Calculations on SnKP [R3m] with HSE06+D3 yield a calculated band gap of 1.56 eV.

With hybrid DFT (HSE06), we obtain for Lu2OF4 [Pmc21] a calculated band gap of 7.36 eV.

With GW (G0W0 from r2SCAN), we obtain for InAcO3 [Pnma] (start: r²SCAN) a calculated band gap of 4.32 eV.

Calculations on rutile TiO2 with hybrid DFT (HSE06) yield a calculated band gap of 3.39 eV. Measurements on it find a band gap of 3.02 eV (rutile, indirect).

Calculations on Rb2As2P [Fmmm] with hybrid DFT (HSE06) yield a calculated band gap of 1.02 eV.

Calculations on AgTbSe2 [Pnma] with DD-RSH-CAM (remark: 4f levels left out) yield a calculated band gap of 3.02 eV.

Calculations on VO2 [Pbca] with hybrid DFT (HSE06) yield a calculated band gap of 2.15 eV. In experiments on VO2 (monoclinic), the band gap is 0.6 eV (semiconducting phase, approximate value).

With hybrid DFT (HSE06), we obtain for TaGaBaRaO6 [F-43m] a calculated band gap of 5.55 eV.